Calculated properties

Q: What does HSE give for Zn4Fe4Rh3TiO16 (C2/c)?
A: The theoretical band gap is 1.44 eV.